According to RPA@r²SCAN, TaNbNiSi₂ in No. 8 has an excess enthalpy over a mechanical mixture of Immm Nb₂NiSi₂ and Immm Ta₂NiSi₂ of -8.321 meV per atom.